DFT results

Within r2SCAN meta-GGA, FrClF3 (I4/mmm, #139) is found to have a mean Bader charge (Fr) of 0.96 e, a mean Bader charge (Cl) of 0.75 e and a mean Bader charge (F) of -0.57 e. Within r2SCAN meta-GGA, Y2MgRh2 (Immm) is found to have a mean Bader charge (Y) of 1.58 e, a mean Bader charge (Mg) of 1.39 e and a mean Bader charge (Rh) of -2.28 e. FeCl6 (P-1) was studied in r2SCAN+U+rVV10, where its mean Bader charge (Fe) equals 1.68 e and its mean Bader charge (Cl) equals -0.28 e. Within r2SCAN meta-GGA, BaCaMg2Ga2 (P-3m1, #164) is found to have a mean Bader charge (Ba) of 1.20 e, a mean Bader charge (Ca) of 1.27 e, a mean Bader charge (Mg) of 1.18 e and a mean Bader charge (Ga) of -2.41 e.